{"formula": "Li3Pd4Pb", "sg": "P4/mmm", "xc": "DFT-PBEsol", "spin polarisation of the current, negative for the minority spin [%]": 0.0}
{"formula": "ZrIn3", "sg": "I4/mmm", "xc": "DFT-r2SCAN", "spin polarisation of the current, negative for the minority spin [%]": 0.0, "lowest plasma frequency of any direction [eV]": 2.98, "highest plasma frequency of any direction [eV]": 4.60, "resistivity times mean free path [10⁻¹⁶ Ω m²]": 22.4, "resistivity times mean free path, along the best axis [10⁻¹⁶ Ω m²]": 18.4, "resistivity times mean free path, along the worst axis [10⁻¹⁶ Ω m²]": 39.9}
{"formula": "Mo2BC", "sg": "Cmcm", "xc": "r2SCAN+rVV10", "spin polarisation of the current, negative for the minority spin [%]": 0.0, "root-mean-square Fermi velocity [10⁵ m/s]": 5.11, "lowest plasma frequency of any direction [eV]": 3.15, "resistivity times mean free path [10⁻¹⁶ Ω m²]": 11.3, "resistivity times mean free path, along the best axis [10⁻¹⁶ Ω m²]": 8.8, "resistivity times mean free path, along the worst axis [10⁻¹⁶ Ω m²]": 23.7}
{"formula": "TaNb2Pd2", "sg": "I4/mmm", "xc": "DFT-r2SCAN", "spin polarisation of the current, negative for the minority spin [%]": 0.0, "lowest plasma frequency of any direction [eV]": 3.66, "highest plasma frequency of any direction [eV]": 5.69, "resistivity times mean free path [10⁻¹⁶ Ω m²]": 9.5, "resistivity times mean free path, along the best axis [10⁻¹⁶ Ω m²]": 7.7, "resistivity times mean free path, along the worst axis [10⁻¹⁶ Ω m²]": 18.6}
{"formula": "Li7F", "sg": "R-3m", "xc": "r2SCAN+rVV10", "spin polarisation of the current, negative for the minority spin [%]": 0.0, "root-mean-square Fermi velocity [10⁵ m/s]": 7.82, "lowest plasma frequency of any direction [eV]": 0.23, "resistivity times mean free path [10⁻¹⁶ Ω m²]": 13.2, "resistivity times mean free path, along the best axis [10⁻¹⁶ Ω m²]": 8.8, "highest plasma frequency of any direction [eV]": 6.66}
{"formula": "NaW3O9", "sg": "Cmmm", "xc": "r2SCAN+rVV10", "spin polarisation of the current, negative for the minority spin [%]": 0.0, "root-mean-square Fermi velocity [10⁵ m/s]": 7.68, "lowest plasma frequency of any direction [eV]": 3.98, "resistivity times mean free path [10⁻¹⁶ Ω m²]": 23.2, "resistivity times mean free path, along the best axis [10⁻¹⁶ Ω m²]": 22.6, "resistivity times mean free path, along the worst axis [10⁻¹⁶ Ω m²]": 23.8}
{"formula": "ScFe2Ir5", "sg": "I4/mmm", "xc": "DFT-r2SCAN", "spin polarisation of the current, negative for the minority spin [%]": 0.0, "lowest plasma frequency of any direction [eV]": 2.05, "highest plasma frequency of any direction [eV]": 3.00, "resistivity times mean free path [10⁻¹⁶ Ω m²]": 18.2, "resistivity times mean free path, along the best axis [10⁻¹⁶ Ω m²]": 15.3, "resistivity times mean free path, along the worst axis [10⁻¹⁶ Ω m²]": 29.3}
{"formula": "Ti2GaSb3", "sg": "P-4m2", "xc": "DFT-r2SCAN", "spin polarisation of the current, negative for the minority spin [%]": 0.0, "lowest plasma frequency of any direction [eV]": 1.72, "highest plasma frequency of any direction [eV]": 4.17, "resistivity times mean free path [10⁻¹⁶ Ω m²]": 20.5, "resistivity times mean free path, along the best axis [10⁻¹⁶ Ω m²]": 14.9, "resistivity times mean free path, along the worst axis [10⁻¹⁶ Ω m²]": 82.6}
{"formula": "Ba3Ni4P4H2", "sg": "P4/mmm", "xc": "DFT-r2SCAN", "spin polarisation of the current, negative for the minority spin [%]": 0.0, "lowest plasma frequency of any direction [eV]": 0.13, "highest plasma frequency of any direction [eV]": 4.88, "resistivity times mean free path [10⁻¹⁶ Ω m²]": 15.4, "resistivity times mean free path, along the best axis [10⁻¹⁶ Ω m²]": 10.3, "root-mean-square Fermi velocity [10⁵ m/s]": 4.66}
{"formula": "Ba6InN2", "sg": "P-6m2", "xc": "DFT-r2SCAN", "spin polarisation of the current, negative for the minority spin [%]": 0.0, "lowest plasma frequency of any direction [eV]": 0.61, "highest plasma frequency of any direction [eV]": 1.96, "resistivity times mean free path [10⁻¹⁶ Ω m²]": 50.8, "resistivity times mean free path, along the best axis [10⁻¹⁶ Ω m²]": 35.9, "resistivity times mean free path, along the worst axis [10⁻¹⁶ Ω m²]": 303.6}
{"formula": "Sr2PtZnGe2", "sg": "P-6m2", "xc": "r2SCAN+rVV10", "spin polarisation of the current, negative for the minority spin [%]": 0.0, "root-mean-square Fermi velocity [10⁵ m/s]": 4.72, "lowest plasma frequency of any direction [eV]": 0.93, "resistivity times mean free path [10⁻¹⁶ Ω m²]": 17.1, "resistivity times mean free path, along the best axis [10⁻¹⁶ Ω m²]": 12.3, "resistivity times mean free path, along the worst axis [10⁻¹⁶ Ω m²]": 81.1}
{"formula": "Ti4Rh3", "sg": "R-3", "xc": "DFT-r2SCAN", "spin polarisation of the current, negative for the minority spin [%]": 0.0, "lowest plasma frequency of any direction [eV]": 2.57, "highest plasma frequency of any direction [eV]": 3.34, "resistivity times mean free path [10⁻¹⁶ Ω m²]": 15.4, "resistivity times mean free path, along the best axis [10⁻¹⁶ Ω m²]": 11.8, "resistivity times mean free path, along the worst axis [10⁻¹⁶ Ω m²]": 18.2}
{"formula": "Ti2Al", "sg": "I4/mmm", "xc": "DFT-r2SCAN", "spin polarisation of the current, negative for the minority spin [%]": 0.0, "lowest plasma frequency of any direction [eV]": 1.68, "highest plasma frequency of any direction [eV]": 4.28, "resistivity times mean free path [10⁻¹⁶ Ω m²]": 15.7, "product of resistivity and mean free path along the best axis [10⁻¹⁶ Ω m²]": 11.2, "resistivity times mean free path, along the worst axis [10⁻¹⁶ Ω m²]": 76.2}
{"formula": "Mo2SbS2", "sg": "P21/m", "xc": "r2SCAN+rVV10", "spin polarisation of the current, negative for the minority spin [%]": 0.0, "root-mean-square Fermi velocity [10⁵ m/s]": 3.75, "lowest plasma frequency of any direction [eV]": 1.30, "resistivity times mean free path [10⁻¹⁶ Ω m²]": 27.9, "resistivity times mean free path, along the best axis [10⁻¹⁶ Ω m²]": 13.6, "resistivity times mean free path, along the worst axis [10⁻¹⁶ Ω m²]": 87.2}
{"formula": "YVGe3", "sg": "P63/mmc", "xc": "DFT-PBE", "spin polarisation of the current, negative for the minority spin [%]": 0.0, "ratio of the highest to the lowest plasma frequency": 1.15}
{"formula": "HfTe3", "sg": "C2/m", "xc": "DFT-r2SCAN", "spin polarisation of the current, negative for the minority spin [%]": 0.0}